Calculated properties

[r2SCAN+rVV10] KLuGe2O6 in C2/c: density ρ = 5.48 g cm⁻³, energy above the lowest-energy combination of other phases = 5 meV per atom, cohesive energy of the solid = 5.56 eV per atom
[r2SCAN+rVV10] Cd4TeSeS2 in #82: density ρ = 5.34 g cm⁻³, energy above the lowest-energy combination of other phases = 16 meV per atom, cohesive energy of the solid = 2.77 eV per atom
[r²SCAN] LaZnSbO in #129: density ρ = 6.62 g cm⁻³, energy above the lowest-energy combination of other phases = -70 meV per atom, cohesive energy of the solid = 4.64 eV per atom
[r²SCAN] CsAu3Si2 in #191: density ρ = 9.60 g cm⁻³, energy above the lowest-energy combination of other phases = 182 meV per atom, cohesive energy of the solid = 3.47 eV per atom, electronic DOS g(EF) = 0.37 per eV per atom
[r2SCAN+rVV10] Tl2MnGeTe4 in I-42m: density ρ = 7.02 g cm⁻³, energy above the lowest-energy combination of other phases = -10 meV per atom, cohesive energy of the solid = 3.12 eV per atom
[r²SCAN] Sr2CuO2Cl in R-3m: density ρ = 3.99 g cm⁻³, energy above the lowest-energy combination of other phases = 0 meV per atom, cohesive energy of the solid = 4.78 eV per atom
[r²SCAN] Pd8Zn2P in #12: density ρ = 10.35 g cm⁻³, energy above the lowest-energy combination of other phases = 50 meV per atom, cohesive energy of the solid = 3.97 eV per atom, electronic DOS g(EF) = 0.36 per eV per atom
[r2SCANh] CuBe7Sn8As16 in I-4: density ρ = 5.30 g cm⁻³, energy above the lowest-energy combination of other phases = 16 meV per atom
[r2SCAN+rVV10] Bi16Ge16RuTe47 in P1: density ρ = 6.59 g cm⁻³, energy above the lowest-energy combination of other phases = 50 meV per atom, cohesive energy of the solid = 3.02 eV per atom, electronic DOS g(EF) = 0.14 per eV per atom
[r²SCAN] Ba8Sr8Ca8WMo7O48 in #216: density ρ = 5.39 g cm⁻³, energy above the lowest-energy combination of other phases = 37 meV per atom, cohesive energy of the solid = 5.80 eV per atom
[r2SCAN+rVV10] Ba2Cd3Bi4 in #64: density ρ = 8.47 g cm⁻³, energy above the lowest-energy combination of other phases = -1 meV per atom, cohesive energy of the solid = 2.66 eV per atom, electronic DOS g(EF) = 0.32 per eV per atom
[r²SCAN] Zr2SiAsSe2 in #115: density ρ = 5.93 g cm⁻³, energy above the lowest-energy combination of other phases = 44 meV per atom, cohesive energy of the solid = 5.19 eV per atom, electronic DOS g(EF) = 0.23 per eV per atom
[r²SCAN] K3ErF6 in #14: density ρ = 3.63 g cm⁻³, energy above the lowest-energy combination of other phases = 18 meV per atom
[r²SCAN] Ru2WSi in I4/mmm: density ρ = 12.36 g cm⁻³, energy above the lowest-energy combination of other phases = 290 meV per atom, cohesive energy of the solid = 6.38 eV per atom, electronic DOS g(EF) = 0.67 per eV per atom
[r²SCAN] NdMnIrSi2 in #129: density ρ = 8.28 g cm⁻³, energy above the lowest-energy combination of other phases = 78 meV per atom, electronic DOS g(EF) = 0.53 per eV per atom
[r²SCAN] MgPdAl6 in #123: density ρ = 3.27 g cm⁻³, energy above the lowest-energy combination of other phases = 88 meV per atom, cohesive energy of the solid = 3.61 eV per atom, electronic DOS g(EF) = 0.30 per eV per atom
[r²SCAN] MgZn in #51: density ρ = 4.32 g cm⁻³, energy above the lowest-energy combination of other phases = 43 meV per atom, cohesive energy of the solid = 1.67 eV per atom, electronic DOS g(EF) = 0.27 per eV per atom
[r²SCAN] NaAsO2NH in R-3: density ρ = 3.17 g cm⁻³, energy above the lowest-energy combination of other phases = 152 meV per atom, cohesive energy of the solid = 3.81 eV per atom
[r2SCAN+rVV10] Sc3Pt2In3 in #189: density ρ = 9.03 g cm⁻³, energy above the lowest-energy combination of other phases = -29 meV per atom, cohesive energy of the solid = 5.06 eV per atom, electronic DOS g(EF) = 0.55 per eV per atom
[r²SCAN] Y3CoO6 in #148: density ρ = 5.40 g cm⁻³, energy above the lowest-energy combination of other phases = 66 meV per atom, cohesive energy of the solid = 6.59 eV per atom
[r²SCAN] GdMgAu in #189: density ρ = 9.07 g cm⁻³, energy above the lowest-energy combination of other phases = -50 meV per atom, cohesive energy of the solid = 3.74 eV per atom, electronic DOS g(EF) = 0.71 per eV per atom
[r2SCAN+rVV10] MnIr7 in #225: density ρ = 20.80 g cm⁻³, cohesive energy of the solid = 7.22 eV per atom
[r²SCAN] LaNiCuSn2 in #129: density ρ = 7.96 g cm⁻³, energy above the lowest-energy combination of other phases = -7 meV per atom, cohesive energy of the solid = 4.34 eV per atom, electronic DOS g(EF) = 0.42 per eV per atom
[r2SCANh] Ba8Pt8Te9O47 in P1, no spin: density ρ = 6.74 g cm⁻³